Relaxed structures from a DFT study of these cases:
- N on O's site with added H near the interface of amorphous SiO2 on amorphous InGaZnO4
- N on O's site near the interface of amorphous SiO2 on amorphous InGaZnO4

They can include metastable forms and reference structures, such as a clean host or a free molecule. Learned potentials proposed many of the starting structures, and made any amorphous part.

A periodic cell (Ga20HIn20NO149Si35Zn20, charge +3, net moment 1 μB), relaxed in HSE06:
246
Lattice="11 0 0 0 11 0 0 0 26.3236" pbc="T T T"
Si 9.339 10.028 0.107
O 7.677 10.009 0.196
O 6.68 1.833 0.306
O 4.606 10.245 0.251
Zn 8.728 2.063 0.468
O 4.584 3.655 0.546
Zn 0.481 5.716 0.5
O 1.611 7.372 0.536
O 9.893 0.498 0.56
O 1.929 2.337 0.611
Ga 6.218 0.106 0.676
O 1.886 10.257 0.68
In 5.399 5.735 0.935
O 9.58 5.912 1.045
O 6.709 7.386 1.121
O 10.01 8.954 1.125
In 0.812 0.799 1.538
Zn 2.918 3.575 1.849
In 8.674 7.499 1.892
Ga 0.972 8.631 1.875
O 9.068 3.134 2.037
O 1.071 4.667 2.135
O 6.121 10.861 2.466
Zn 4.562 9.503 2.585
O 4.341 5.498 2.669
Ga 10.645 3.635 2.781
O 2.668 8.533 2.813
O 0.636 10.251 3.037
O 10.968 7.43 3.07
O 0.429 2.014 3.196
O 6.101 2.912 3.18
O 3.575 0 3.351
Zn 7.902 2.42 3.351
O 3.389 2.864 3.548
Zn 3.662 7.07 3.678
O 8.195 8.51 3.663
Ga 5.452 4.514 3.788
Zn 0.879 5.856 3.768
Zn 7.414 10.273 3.813
In 5.048 1.291 3.891
O 6.981 5.614 3.939
Ga 2.222 10.021 4.041
O 5.142 8.313 4.127
O 8.574 0.822 4.202
O 10.303 4.499 4.438
In 10.645 0.643 4.591
Zn 6.794 7.411 4.746
In 9.987 8.108 4.772
O 2.389 6.216 4.932
Ga 2.574 2.262 5.037
O 1.739 0.645 5.329
In 8.346 4.932 5.34
O 6.198 10.995 5.257
O 4.776 4.707 5.498
O 2.627 9.098 5.613
O 10.703 9.812 5.59
O 7.263 3.149 5.728
O 4.296 1.984 5.848
Zn 5.034 9.397 5.8
O 8.648 6.944 5.914
O 1.823 3.566 6.187
Zn 10.833 3.574 6.204
Ga 3.096 4.968 6.219
O 0.2 7.077 6.221
In 7.819 1.166 6.322
O 10.043 1.772 6.31
Ga 1.946 7.581 6.437
Ga 5.604 3.533 6.73
O 6.134 7.944 6.759
O 9.417 4.656 7.229
O 8.232 10.209 7.228
In 2.045 10.505 7.152
Zn 10.076 10.113 7.333
Ga 4.494 1.006 7.422
O 3.154 6.438 7.387
Ga 9.972 6.489 7.482
O 4.304 10.189 7.494
O 6.101 1.787 7.701
O 6.522 4.947 7.677
Zn 5.215 6.571 7.832
Ga 7.458 8.637 7.809
O 3.94 3.913 7.885
O 2.813 1.245 8.154
O 1.698 8.633 8.155
Zn 10.369 1.693 8.32
O 0.369 10.998 8.335
Ga 7.966 3.977 8.444
O 8.454 2.112 8.516
Ga 2.393 2.991 8.46
O 8.703 7.425 8.593
O 0.563 3.205 8.767
O 0.349 6.098 8.794
In 2.295 6.965 9.364
O 4.473 7.674 9.429
O 6.868 9.329 9.449
Ga 6.728 1.542 9.531
In 4.721 9.694 9.58
Ga 10.837 4.609 9.748
O 6.626 3.384 9.832
Zn 4.808 4.085 9.883
O 8.936 4.785 9.917
Zn 0.96 9.718 9.869
O 5.09 0.705 9.964
O 3.061 3.048 10.25
Ga 8.249 6.557 10.234
O 3.604 5.643 10.557
In 8.403 10.016 10.609
O 2.817 10.213 10.669
O 10.346 10.594 10.667
O 6.594 6.26 10.874
O 1.41 8.051 11.021
O 7.706 0.998 11.095
In 3.281 1.194 11.063
Ga 4.917 6.851 11.165
O 0.691 4.996 11.331
O 9.899 2.756 11.54
In 7.93 3.275 11.541
O 9.334 7.282 11.466
Zn 2.59 4.338 11.62
Ga 10.579 1.054 11.787
O 1.323 1.597 12.043
O 5.059 3.39 12.02
O 4.679 8.56 12.069
In 0.247 6.877 12.337
O 7.718 9.424 12.425
In 2.598 9.076 12.534
N 6.145 3.388 12.7
Zn 0.06 3.85 12.826
O 3.598 0.754 13.093
Zn 7.819 0.471 13.17
O 4.519 6.072 13.162
Zn 8.606 7.821 13.195
Ga 6.082 9.018 13.152
O 9.839 0.094 13.276
O 2.344 4.5 13.498
O 2.176 7.163 13.481
O 10.226 5.474 13.644
O 10.403 8.404 13.626
H 5.291 5.756 13.686
O 6.033 10.779 13.684
O 1.248 10.236 13.787
Si 3.052 5.871 13.974
In 1.705 1.363 14.09
Si 10.666 9.911 14.09
O 10.863 2.526 14.221
O 6.852 7.705 14.194
Si 4.672 0.434 14.267
O 8.105 2.115 14.295
In 6.287 3.229 14.852
O 3.925 10.112 14.947
O 6.409 5.251 14.975
O 4.995 1.715 15.124
Si 9.499 2.503 15.096
Si 9.834 5.438 15.217
Si 7.073 6.632 15.431
O 3.467 5.834 15.533
O 8.702 6.566 15.485
O 9.148 4.011 15.584
O 10.192 10.058 15.631
O 2.216 1.775 15.946
O 0.149 5.635 16.106
O 9.758 1.544 16.348
Si 4.002 9.869 16.572
Si 9.524 0 16.763
O 6.54 7.224 16.816
O 4.638 3.849 16.853
O 5.397 10.562 16.928
O 7.925 10.806 16.853
Si 3.657 5.169 16.996
O 4.158 8.338 16.965
O 2.727 10.538 17.264
Si 2.463 1.149 17.389
O 6.381 1.921 17.509
Si 6.612 0.302 17.642
O 2.185 4.823 17.578
Si 0.669 5.427 17.619
Si 5.276 7.495 17.792
Si 5.025 2.717 17.979
O 4.479 6.109 18.031
O 3.776 1.742 18.136
O 10.204 10.728 18.185
O 0.682 6.904 18.275
O 1.234 1.403 18.375
O 10.649 4.46 18.422
Si 10.952 0.812 19.131
O 5.873 8.241 19.105
O 6.601 10.831 19.184
O 9.94 2.05 19.384
O 5.39 3.419 19.368
Si 10.334 3.573 19.743
Si 1.151 7.358 19.741
O 2.644 7.986 19.682
Si 5.897 9.621 20.002
O 4.334 9.892 20.32
O 0.179 8.473 20.389
O 0.393 0.108 20.496
O 3.143 4.238 20.463
O 0.679 3.498 20.63
O 9.117 4.192 20.631
Si 4.714 4.01 20.695
O 1.18 6.05 20.679
Si 3.334 8.778 20.918
O 5.377 5.458 20.992
Si 1.724 4.603 21.117
Si 0.629 9.744 21.301
O 6.619 9.552 21.435
O 2.177 9.544 21.732
O 4.927 3.009 21.941
O 4.075 7.677 21.855
Si 8.78 3.979 22.196
Si 5.014 6.425 22.227
O 7.491 3.053 22.445
O 1.848 4.641 22.72
O 10.802 9.824 22.66
O 6.049 0.825 22.77
O 6.407 7.001 22.769
Si 6.074 2.422 22.911
O 10.101 3.391 22.914
O 8.888 8.054 22.874
Si 6.714 10.355 22.855
O 8.521 5.407 22.952
O 8.303 10.611 23.095
Si 7.91 6.859 23.293
O 4.307 5.484 23.364
Si 9.429 9.504 23.383
Si 2.871 4.947 23.907
O 6.064 9.537 24.074
O 5.729 2.853 24.444
Si 10.516 3.348 24.471
O 0.664 2.222 24.671
O 2.923 3.552 24.754
O 2.335 6.199 24.796
O 7.782 6.886 24.921
O 9.748 9.532 24.964
O 2.917 0.782 25.092
O 2.872 8.957 25.058
O 9.086 3.056 25.228
O 10.851 4.799 25.152
Si 2.158 2.23 25.317
In 6.274 8.313 25.631
In 8.709 5.138 25.709
Si 2.793 7.459 25.707
Si 3.077 10.354 25.891
Si 5.875 3.157 26.02
O 4.363 7.18 26.136
O 6.812 4.488 26.267

A periodic cell (Ga20HIn20NO149Si35Zn20, charge +3, net moment 1 μB), relaxed in HSE06:
246
Lattice="11 0 0 0 11 0 0 0 26.3236" pbc="T T T"
Si 9.355 10.022 0.087
O 7.694 10.046 0.22
O 6.728 1.861 0.325
Zn 8.772 2.021 0.322
O 4.61 10.298 0.303
O 9.95 0.489 0.494
Zn 0.511 5.747 0.493
O 1.925 2.407 0.627
O 4.639 3.662 0.564
O 1.629 7.408 0.554
Ga 6.233 0.139 0.722
O 1.884 10.308 0.686
In 5.456 5.776 0.951
O 9.604 5.865 1.078
O 6.795 7.385 1.107
O 10.037 8.957 1.103
In 0.821 0.861 1.53
Zn 3.001 3.675 1.814
In 8.75 7.49 1.945
Ga 0.942 8.679 1.88
O 9.221 2.918 1.977
O 1.09 4.715 2.15
O 6.133 10.958 2.513
O 4.304 5.5 2.621
Zn 4.545 9.597 2.606
Ga 10.652 3.695 2.757
O 2.606 8.614 2.828
O 0.599 10.368 3.023
O 10.877 7.498 3.082
Zn 7.939 2.283 3.194
O 0.598 2.127 3.316
O 3.55 0.092 3.352
O 3.514 2.921 3.527
O 6.227 2.926 3.502
Zn 3.622 7.115 3.643
O 8.161 8.522 3.672
Ga 5.37 4.527 3.807
Zn 0.789 5.921 3.789
O 6.928 5.602 3.932
Zn 7.345 10.255 3.885
In 5.023 1.328 4.064
O 5.121 8.327 4.066
Ga 2.196 10.096 4.059
O 8.538 0.804 4.272
O 10.155 4.544 4.345
In 10.613 0.609 4.623
Ga 2.142 2.371 4.563
Zn 6.749 7.405 4.761
In 9.896 8.15 4.843
O 2.315 6.347 4.876
O 1.779 0.712 5.306
In 8.276 4.906 5.324
O 6.138 10.938 5.307
O 4.7 4.918 5.476
O 2.659 9.158 5.607
O 10.847 9.784 5.583
O 1.633 3.726 5.703
Zn 4.956 9.336 5.813
O 8.56 6.912 5.903
O 4.611 2.145 6.03
Ga 2.929 5.019 6.146
O 10.051 1.808 6.242
Zn 10.774 3.619 6.173
O 0.129 7.068 6.214
O 7.221 3.305 6.406
Ga 1.863 7.673 6.403
In 7.865 1.073 6.478
Ga 5.341 3.753 6.79
O 6.092 7.938 6.756
O 8.415 9.973 7.026
O 9.385 4.649 7.199
In 2.126 10.583 7.165
O 3.046 6.533 7.336
Ga 4.652 0.934 7.386
Zn 10.235 9.987 7.393
Ga 9.927 6.453 7.495
O 4.248 10.127 7.523
O 3.588 4.021 7.674
Ga 7.46 8.606 7.79
Zn 5.058 6.665 7.852
O 6.354 0.943 7.952
O 6.077 4.96 8.096
O 1.569 8.67 8.12
O 3.004 1.237 8.237
O 0.455 0.058 8.315
Zn 10.476 1.704 8.263
Ga 7.898 3.731 8.269
O 8.623 1.986 8.492
Ga 2.482 2.947 8.619
O 8.636 7.335 8.59
O 0.649 3.215 8.717
O 0.284 6.077 8.793
In 2.228 6.946 9.314
O 4.4 7.733 9.459
O 6.94 9.306 9.453
In 4.75 9.713 9.614
Ga 6.782 1.218 9.705
O 6.714 3.095 9.727
Ga 10.812 4.548 9.717
Zn 1.025 9.711 9.847
O 8.892 4.697 9.858
Zn 5.199 4.353 9.97
Ga 8.149 6.426 10.187
O 3.243 3.039 10.307
O 5.166 0.553 10.378
O 3.575 5.678 10.519
In 8.534 9.638 10.728
O 2.79 10.181 10.721
O 10.399 10.433 10.652
O 6.46 6.123 10.789
O 1.368 7.992 10.99
O 7.931 0.826 11.129
In 3.295 1.165 11.129
Ga 4.844 6.886 11.178
O 0.688 4.987 11.278
O 10.044 2.703 11.438
In 8.079 3.156 11.383
O 9.158 7.345 11.415
Zn 2.648 4.352 11.575
Ga 10.592 0.952 11.7
O 1.329 1.495 12.027
O 5.269 3.67 11.983
O 4.651 8.547 12.115
In 0.165 6.847 12.259
In 2.543 8.99 12.514
N 6.373 3.445 12.601
O 7.7 9.364 12.558
Zn 0.169 3.807 12.786
Zn 7.853 0.408 13.13
O 9.897 0.06 13.248
O 3.622 0.976 13.188
O 4.443 6.069 13.172
Ga 6.017 9.052 13.226
Zn 8.551 7.75 13.328
O 2.299 4.457 13.452
O 2.09 7.112 13.471
O 10.209 5.43 13.577
O 10.38 8.37 13.579
O 6.01 10.838 13.643
H 5.209 5.745 13.694
O 1.274 10.164 13.819
Si 2.978 5.834 13.971
In 1.693 1.316 14.099
Si 10.679 9.867 14.075
O 10.918 2.54 14.217
Si 4.704 0.532 14.303
O 8.184 2.042 14.251
O 6.701 7.703 14.275
In 6.431 3.221 14.732
O 6.325 5.22 15.008
O 3.957 10.197 14.958
Si 9.544 2.471 15.063
Si 9.802 5.411 15.146
O 5.138 1.764 15.187
O 8.64 6.544 15.325
Si 6.997 6.597 15.446
O 9.122 3.982 15.526
O 3.38 5.794 15.531
O 10.167 10.014 15.608
O 2.259 1.713 15.954
O 0.074 5.659 16.084
O 9.823 1.523 16.319
Si 4.042 9.881 16.568
Si 9.541 10.987 16.743
O 4.564 3.85 16.911
O 6.583 7.12 16.898
O 4.24 8.334 16.877
O 7.942 10.839 16.858
Si 3.595 5.16 17.009
O 5.421 10.577 16.963
O 2.757 10.495 17.297
Si 2.491 1.111 17.407
O 6.401 1.938 17.574
O 2.112 4.839 17.585
Si 0.605 5.451 17.599
Si 6.636 0.325 17.668
Si 5.274 7.474 17.793
Si 5.019 2.719 17.995
O 4.402 6.134 18.03
O 3.799 1.704 18.161
O 10.229 10.716 18.163
O 0.623 6.924 18.266
O 1.26 1.381 18.389
O 10.586 4.48 18.395
Si 10.956 0.81 19.116
O 5.845 8.237 19.11
O 6.644 10.813 19.2
O 9.947 2.054 19.351
O 5.381 3.418 19.392
O 2.615 8.024 19.643
Si 10.316 3.58 19.714
Si 1.127 7.381 19.721
Si 5.89 9.625 19.997
O 4.324 9.918 20.292
O 0.159 8.488 20.388
O 0.355 0.122 20.504
O 3.137 4.249 20.49
O 0.665 3.537 20.602
O 9.093 4.182 20.605
Si 4.711 4.025 20.706
O 1.187 6.081 20.671
Si 3.318 8.804 20.88
O 5.375 5.477 20.983
Si 1.711 4.63 21.115
Si 0.616 9.757 21.296
O 6.58 9.549 21.449
O 2.169 9.567 21.709
O 4.06 7.699 21.814
O 4.937 3.042 21.967
Si 8.78 3.986 22.174
Si 5.001 6.456 22.203
O 7.516 3.034 22.449
O 1.827 4.673 22.727
O 10.805 9.827 22.669
O 6.039 0.836 22.779
O 6.39 7.029 22.763
O 8.878 8.06 22.822
Si 6.087 2.433 22.913
O 10.13 3.441 22.879
O 8.498 5.416 22.914
Si 6.703 10.365 22.856
O 8.297 10.618 23.073
O 4.295 5.522 23.346
Si 7.9 6.87 23.256
Si 9.416 9.501 23.355
Si 2.865 4.994 23.903
O 6.073 9.562 24.098
Si 10.547 3.41 24.433
O 5.765 2.868 24.455
O 0.684 2.277 24.668
O 2.935 3.609 24.773
O 2.354 6.247 24.807
O 7.803 6.903 24.888
O 9.704 9.491 24.945
O 2.935 0.836 25.123
O 10.873 4.856 25.128
O 2.902 9 25.089
O 9.106 3.118 25.173
Si 2.172 2.283 25.329
In 6.327 8.335 25.641
In 8.735 5.187 25.692
Si 2.82 7.498 25.73
Si 3.092 10.401 25.919
Si 5.921 3.18 26.023
O 4.392 7.216 26.162
O 6.854 4.511 26.28

A periodic cell (Ga20HIn20NO149Si35Zn20, charge +2), relaxed in HSE06:
246
Lattice="11 0 0 0 11 0 0 0 26.3236" pbc="T T T"
O 6.878 4.558 0.002
Si 9.352 10.093 0.068
O 4.741 10.308 0.104
O 7.655 9.964 0.153
O 6.734 1.9 0.424
O 9.78 0.549 0.469
Zn 8.872 2.154 0.547
O 1.585 7.474 0.53
O 4.66 3.753 0.597
Zn 0.452 5.805 0.583
Ga 6.304 0.151 0.707
O 2.162 2.478 0.739
O 2.106 10.401 0.829
In 5.411 5.806 0.922
O 9.545 6.04 1.01
O 6.646 7.481 1.132
O 10.036 9.033 1.123
In 8.632 7.623 1.829
Ga 0.973 8.744 1.873
Zn 3.044 3.851 1.963
In 1.924 0.986 2.2
O 9.139 3.209 2.157
O 1.109 4.728 2.194
O 6.093 10.799 2.484
O 4.364 5.41 2.701
Zn 4.646 9.395 2.665
O 2.773 8.461 2.838
Ga 10.763 3.593 2.861
O 0.059 7.492 3.08
O 0.78 10.249 3.148
O 6.077 2.832 3.243
O 3.537 10.943 3.35
O 0.533 2.017 3.386
Zn 7.925 2.431 3.371
O 3.209 2.544 3.469
O 8.221 8.545 3.642
Ga 5.594 4.503 3.802
Zn 3.726 7.001 3.751
Zn 7.463 10.297 3.818
O 7.054 5.607 3.93
Zn 0.885 5.909 3.863
In 5.066 1.205 4.011
Ga 2.288 9.82 4.146
O 8.602 0.836 4.231
O 5.194 8.246 4.243
O 10.425 4.51 4.503
In 10.678 0.595 4.662
In 10.025 8.144 4.747
Zn 6.907 7.411 4.801
O 2.477 6.134 4.979
Ga 2.589 2.175 5.167
In 8.474 4.92 5.318
O 6.242 10.926 5.275
O 1.77 0.547 5.445
O 4.819 4.555 5.479
O 7.345 3.182 5.711
O 2.696 9.016 5.716
O 10.532 9.826 5.722
O 8.682 6.923 5.817
O 4.277 1.836 5.95
Zn 5.126 9.361 5.93
O 0.283 7.032 6.122
In 7.919 1.198 6.337
O 10.101 1.83 6.324
O 1.899 3.525 6.3
Zn 10.884 3.614 6.301
Ga 3.198 4.935 6.279
Ga 2.003 7.504 6.513
Ga 5.701 3.492 6.757
O 6.283 7.974 6.878
O 9.46 4.757 7.282
In 2.087 10.457 7.26
O 3.279 6.422 7.424
Ga 10.07 6.594 7.464
O 8.182 10.502 7.536
Zn 10.053 9.805 7.588
O 4.328 10.114 7.599
Ga 4.582 0.936 7.68
O 6.18 1.828 7.666
O 6.505 4.916 7.805
O 3.989 3.873 7.894
Zn 5.33 6.616 7.932
Ga 7.57 8.787 7.904
O 1.742 8.564 8.21
O 2.83 1.208 8.321
Zn 10.388 1.6 8.303
O 9.271 8.074 8.265
Ga 2.403 2.993 8.419
O 0.387 10.928 8.409
O 8.533 2.219 8.56
Ga 7.997 4.035 8.563
O 0.504 6.08 8.707
O 0.582 3.181 8.768
In 2.375 6.937 9.423
Ga 6.91 1.454 9.482
Ga 10.871 4.647 9.649
O 4.585 7.516 9.581
O 6.923 9.042 9.632
O 5.154 0.643 9.742
In 4.838 9.554 9.747
Zn 4.847 4.058 9.762
O 9.018 4.976 9.857
O 6.638 3.283 9.952
Zn 0.945 9.618 9.958
O 3.134 3.039 10.251
O 3.551 5.545 10.589
O 2.906 10.075 10.738
O 10.294 10.392 10.726
In 3.098 1.093 10.813
In 8.41 9.62 10.907
O 7.756 0.79 11.052
O 1.453 8.006 11.108
O 6.401 5.729 11.17
Ga 8.315 6.028 11.165
O 0.588 5.027 11.309
Ga 4.781 6.705 11.434
O 9.795 2.698 11.469
Zn 2.444 4.27 11.569
O 9.151 7.521 11.605
Ga 10.453 0.978 11.668
In 7.755 2.934 11.787
O 1.214 1.5 11.864
O 4.756 8.476 12.101
N 7.213 5.055 12.327
In 0.225 6.936 12.401
O 5.742 2.645 12.544
Zn 10.886 3.825 12.717
In 2.71 8.988 12.732
O 7.523 9.455 12.799
O 3.578 1.114 12.911
O 4.409 5.779 13.16
O 9.878 0.086 13.275
Zn 7.842 0.362 13.304
Si 5.031 1.517 13.475
O 2.256 4.31 13.471
O 2.113 7.013 13.53
O 5.897 0.176 13.649
O 10.18 5.516 13.594
Zn 8.513 7.977 13.632
Ga 5.747 9.207 13.573
O 10.424 8.442 13.69
O 1.312 10.286 13.803
In 1.694 1.472 13.927
O 8.198 2.215 13.888
In 5.809 4.36 13.877
Si 2.961 5.69 13.979
Si 10.737 9.96 14.107
O 10.884 2.586 14.207
O 6.624 7.801 14.494
O 4.035 9.299 14.511
O 4.849 2.511 14.784
Si 9.417 2.551 14.93
Si 9.755 5.468 15.166
H 4.029 2.427 15.335
O 8.643 6.658 15.378
O 9.082 4.043 15.465
O 6.366 5.275 15.531
O 3.363 5.632 15.542
O 10.231 10.104 15.637
O 2.496 1.84 15.748
Si 6.997 6.72 15.662
O 0.024 5.683 16.116
Si 4.028 9.662 16.117
O 9.528 1.562 16.185
O 5.294 10.639 16.312
O 2.697 10.409 16.636
O 7.8 10.719 16.601
Si 9.383 0.027 16.661
O 4.278 8.374 17.026
Si 2.503 0.964 17.11
O 4.329 3.711 17.081
Si 3.533 5.11 17.073
O 6.677 7.294 17.126
Si 6.423 0.194 17.315
O 6.235 1.803 17.416
Si 0.524 5.503 17.642
O 2.035 4.923 17.659
Si 5.264 7.452 17.913
O 1.153 1.125 17.958
Si 4.91 2.534 18.02
O 4.423 6.081 18.012
O 3.734 1.417 18.067
O 9.938 10.777 18.141
O 0.518 6.986 18.282
O 10.53 4.533 18.469
O 6.321 10.58 18.798
Si 10.942 0.755 18.957
O 10.06 2.062 19.294
O 5.692 8.09 19.337
O 5.305 3.12 19.462
O 2.542 8.068 19.637
Si 1.074 7.385 19.735
Si 10.315 3.577 19.761
Si 5.775 9.604 19.953
O 0.486 0.044 20.285
O 0.086 8.441 20.448
O 4.248 9.93 20.38
O 3.106 4.116 20.458
O 1.219 6.048 20.619
O 0.647 3.525 20.661
Si 4.674 3.894 20.719
O 9.086 4.102 20.69
O 5.301 5.375 20.91
Si 3.259 8.777 20.914
Si 1.728 4.608 21.116
Si 0.577 9.763 21.259
O 6.644 9.767 21.291
O 4.013 7.627 21.778
O 2.096 9.502 21.765
O 4.914 3.032 22.057
Si 5.009 6.406 22.12
Si 8.796 3.971 22.275
O 7.504 3.051 22.541
O 6.452 6.991 22.503
O 10.691 9.989 22.562
O 1.892 4.71 22.713
O 8.89 8.077 22.843
Si 6.664 10.378 22.809
O 6.004 0.851 22.866
Si 6.075 2.443 23.008
O 10.138 3.432 22.996
O 8.534 5.429 22.992
Si 7.869 6.899 23.226
O 8.231 10.62 23.151
O 4.357 5.541 23.352
Si 9.395 9.538 23.37
Si 2.906 5.039 23.91
O 5.984 9.405 23.88
O 5.768 2.882 24.541
Si 10.558 3.454 24.562
O 2.36 6.325 24.745
O 0.716 2.362 24.838
O 2.954 3.678 24.806
O 7.63 6.939 24.843
O 9.756 9.5 24.94
O 2.958 0.899 25.14
O 2.845 9.071 25.087
O 10.884 4.936 25.176
O 9.118 3.192 25.304
Si 2.226 2.35 25.437
In 6.195 8.437 25.62
In 8.71 5.273 25.65
Si 2.769 7.559 25.707
Si 3.152 10.458 25.906
Si 5.956 3.214 26.105
O 4.323 7.264 26.178

A periodic cell (Ga20HIn20NO149Si35Zn20, charge +1, net moment 1 μB), relaxed in HSE06:
246
Lattice="11 0 0 0 11 0 0 0 26.3236" pbc="T T T"
O 6.871 4.565 0.002
Si 9.336 10.103 0.069
O 4.747 10.326 0.065
O 7.642 9.979 0.154
O 9.766 0.568 0.434
O 6.717 1.907 0.417
O 1.577 7.491 0.535
Zn 8.847 2.166 0.58
O 4.647 3.77 0.579
Zn 0.45 5.814 0.586
Ga 6.288 0.161 0.717
O 2.159 2.495 0.734
O 2.117 10.434 0.829
In 5.408 5.814 0.932
O 9.547 6.052 1.016
O 6.669 7.47 1.121
O 10.023 9.053 1.128
In 8.647 7.629 1.864
Ga 0.956 8.755 1.896
Zn 3.019 3.875 1.971
In 1.912 1.009 2.208
O 9.087 3.226 2.177
O 1.075 4.739 2.189
O 6.069 10.794 2.485
O 4.342 5.421 2.69
Zn 4.626 9.405 2.718
O 2.744 8.481 2.849
Ga 10.72 3.614 2.867
O 0.001 7.516 3.086
O 0.762 10.271 3.14
O 6.025 2.843 3.213
O 0.483 2.027 3.357
Zn 7.885 2.485 3.442
O 3.52 10.954 3.362
O 3.162 2.55 3.452
O 8.19 8.566 3.65
Ga 5.569 4.515 3.804
Zn 3.689 7.008 3.757
O 7.034 5.615 3.928
Zn 0.831 5.926 3.87
Zn 7.431 10.314 3.85
In 5.05 1.212 4.021
O 8.573 0.852 4.244
Ga 2.256 9.851 4.165
O 5.164 8.237 4.271
O 10.387 4.538 4.498
In 10.652 0.628 4.67
Zn 6.865 7.409 4.833
In 9.975 8.174 4.775
O 2.433 6.15 4.942
Ga 2.572 2.212 5.169
O 6.194 10.916 5.284
O 1.754 0.577 5.429
In 8.44 4.952 5.359
O 4.784 4.585 5.47
O 7.312 3.186 5.636
O 2.653 9.026 5.724
O 10.56 9.848 5.729
O 8.609 6.965 5.827
O 4.266 1.881 5.928
Zn 5.081 9.33 5.975
O 0.204 7.029 6.118
O 10.094 1.883 6.314
O 1.892 3.557 6.288
Zn 10.885 3.669 6.318
Ga 3.171 4.99 6.282
In 7.916 1.253 6.354
Ga 1.91 7.532 6.513
Ga 5.677 3.535 6.753
O 6.249 7.972 6.964
O 9.454 4.789 7.281
In 2.042 10.5 7.262
O 3.022 6.391 7.448
Ga 10.025 6.629 7.512
O 8.205 10.537 7.47
Zn 10.068 9.84 7.607
O 4.278 10.178 7.575
Ga 4.547 0.996 7.652
O 6.161 1.863 7.659
O 6.583 4.907 7.742
O 4.011 3.897 7.899
Ga 7.554 8.87 7.876
O 1.611 8.631 8.193
O 2.797 1.261 8.281
Zn 10.378 1.667 8.311
O 9.233 8.133 8.272
O 0.356 0.007 8.434
Ga 2.402 3.045 8.429
Zn 5.711 6.651 8.373
O 8.505 2.225 8.535
Ga 7.992 4.034 8.609
O 0.574 3.257 8.74
O 0.386 6.164 8.79
In 2.311 6.965 9.393
Ga 6.867 1.483 9.49
O 4.365 7.663 9.499
O 6.861 9.148 9.583
O 5.095 0.711 9.732
Ga 10.817 4.676 9.673
In 4.776 9.634 9.703
Zn 4.85 4.101 9.776
O 8.982 4.944 9.9
Zn 0.928 9.608 9.944
O 6.638 3.311 10.001
O 3.121 3.056 10.249
O 6.337 6.207 10.412
O 3.55 5.574 10.552
O 2.864 10.096 10.731
O 10.265 10.291 10.738
In 3.099 1.113 10.828
In 8.367 9.543 10.905
O 7.725 0.746 11.004
Ga 8.002 5.96 11.141
O 1.41 7.995 11.111
O 0.595 4.981 11.321
Ga 4.806 6.776 11.286
O 9.856 2.572 11.437
Zn 2.47 4.31 11.562
O 9.03 7.394 11.63
Ga 10.489 0.863 11.671
In 7.834 2.778 11.834
O 1.236 1.407 11.886
O 4.752 8.498 12.082
In 0.171 6.88 12.352
O 5.786 2.604 12.544
N 7.558 4.78 12.555
Zn 10.86 3.758 12.68
In 2.7 8.938 12.699
O 7.528 9.422 12.818
O 3.606 1.104 12.923
O 4.522 5.789 13.088
O 9.917 0.01 13.298
Zn 7.88 0.249 13.445
Si 5.064 1.496 13.481
O 2.392 4.279 13.46
O 2.163 6.966 13.47
O 10.234 5.445 13.611
Zn 8.507 7.88 13.574
Ga 5.742 9.168 13.565
O 5.909 0.141 13.67
O 10.428 8.369 13.686
O 1.338 10.212 13.838
In 1.722 1.412 13.934
In 5.897 4.35 13.853
Si 3.068 5.684 13.92
O 8.257 2.075 13.968
Si 10.763 9.875 14.124
O 10.929 2.552 14.201
O 6.633 7.755 14.485
O 4.053 9.26 14.526
O 4.907 2.494 14.791
Si 9.483 2.485 14.959
Si 9.775 5.409 15.163
H 4.089 2.439 15.336
O 8.649 6.587 15.358
O 9.123 3.976 15.488
O 3.441 5.65 15.503
O 6.343 5.254 15.565
Si 7.011 6.684 15.659
O 10.247 10.019 15.657
O 2.502 1.804 15.76
O 0.028 5.664 16.126
Si 4.061 9.638 16.12
O 9.659 1.51 16.223
O 5.324 10.624 16.319
O 7.839 10.733 16.596
O 2.732 10.379 16.656
Si 9.435 10.978 16.675
Si 3.584 5.117 17.029
O 4.32 8.365 17.049
Si 2.53 0.934 17.118
O 4.339 3.694 17.067
O 6.727 7.291 17.123
Si 6.454 0.187 17.311
O 6.259 1.794 17.425
O 2.082 4.955 17.623
Si 0.558 5.495 17.634
Si 5.315 7.435 17.911
O 1.19 1.081 17.99
Si 4.926 2.527 18.01
O 4.48 6.059 17.998
O 3.76 1.402 18.072
O 9.97 10.727 18.166
O 0.522 6.976 18.284
O 10.593 4.505 18.477
O 6.362 10.561 18.792
Si 10.965 0.724 18.97
O 10.086 2.039 19.293
O 5.737 8.068 19.343
O 5.315 3.12 19.454
O 2.551 8.052 19.631
Si 1.083 7.372 19.733
Si 10.346 3.552 19.763
Si 5.804 9.588 19.943
O 0.49 0.035 20.318
O 4.271 9.909 20.354
O 3.113 4.108 20.46
O 0.104 8.428 20.46
O 1.223 6.031 20.61
O 0.663 3.502 20.687
Si 4.682 3.884 20.713
O 9.107 4.079 20.678
O 5.311 5.362 20.913
Si 3.278 8.765 20.898
Si 1.738 4.599 21.122
Si 0.599 9.746 21.276
O 6.659 9.77 21.287
O 4.025 7.617 21.767
O 2.126 9.495 21.759
O 4.92 3.016 22.048
Si 5.02 6.398 22.117
Si 8.803 3.97 22.263
O 7.507 3.054 22.529
O 6.46 6.992 22.489
O 10.729 9.957 22.593
O 1.901 4.729 22.714
O 8.896 8.077 22.833
Si 6.69 10.378 22.805
O 6.024 0.848 22.875
Si 6.083 2.443 23.007
O 10.132 3.43 23.004
O 8.541 5.435 22.953
O 8.263 10.627 23.122
Si 7.876 6.896 23.216
O 4.366 5.544 23.355
Si 9.407 9.53 23.373
Si 2.912 5.054 23.916
O 6.027 9.393 23.873
O 5.772 2.894 24.533
Si 10.55 3.462 24.572
O 0.713 2.375 24.836
O 2.953 3.689 24.801
O 2.369 6.341 24.75
O 7.634 6.93 24.83
O 9.735 9.488 24.947
O 2.955 0.916 25.126
O 2.837 9.086 25.09
O 10.878 4.95 25.171
O 9.117 3.201 25.323
Si 2.224 2.364 25.437
In 6.205 8.446 25.63
In 8.704 5.281 25.67
Si 2.767 7.578 25.719
Si 3.152 10.479 25.902
Si 5.946 3.224 26.102
O 4.322 7.284 26.189
